Experimentally, CdS (F-43m) has a band gap of 2.42 eV (sphalerite, 298 K). According to revPBE, zinc-blende CdS has a theoretical lowest direct bandgap of 1.190 eV. According to GGA-PBE, NbTa₂N₃ (space group Imm2) (under biaxial strain of +1.2% in the (001) plane) has a theoretical energy gap of 0.00 eV. According to PET-MAD-S 1.6 (machine-learned potential), VN (space group P6₃/mmc) has a total energy with respect to the NaCl-type structure of -78.86 meV/atom. According to GGA-PBE, Au₂P₃ (space group C2/m) (under 3 GPa pressure) has a longest Au–neighbour distance in the first coordination sphere of 2.343 Å and a volumetric change of -3.463 %. At the Stillinger-Weber (force field) level, an atomically thin sheet of WS₂ (under an in-plane biaxial strain of -0.75%) shows a total energy per atom referenced to zero strain of 1.578 meV/atom and a mean in-plane 2D stress (positive = tensile) of -1.213 N/m. According to GGA-PBE, an atomically thin sheet of BiSbSeTe₂ has a lattice constant a of 4.277 Å, an average nearest-neighbor distance of 3.033 Å and a thickness t measured between outermost atomic centres of 7.190 Å. According to HSE06@PBE, NbTaO₅ (space group P2₁/m) (under biaxial strain of -1.5% in the (001) plane) has a theoretical energy gap of 3.88 eV. According to rev-vdW-DF2, NbFeS₄ (space group P2/m) (under 3 GPa pressure) has a density of states N(E) averaged over approximately EF ± 0.2 eV of 0.608 states/eV per atom, a spin polarization P close to the Fermi level of -27.02 % and a highest spin moment of any atom of 0.737 μB. At the r²SCAN level, AuIrMn₆ (space group P6̄m2) (remark: doubtful) shows a density of states N(E) averaged over approximately EF ± 0.2 eV of 0.491 states/eV per atom. According to PET-OMat-S (machine-learned potential), Mo₂TlScO₈ (space group P3̄m1) (under uniaxial strain of +1.2% in the [0001] direction) has a mean atomic volume of 19.3 Å³ per atom. According to BLYP, Ni₂PtTiSi₈ (space group Cmmm) (remark: doubtful: it includes the strain energy of another functional's geometry) has a formation enthalpy of -0.03 eV per atom. According to PET-OMat-S (machine-learned potential), galena (PbS) (space group Fm-3m) (+0.5% biaxial strain in the (001) plane) has a lowest zone-center optical phonon frequency (negative if imaginary) of 23.39 cm⁻¹.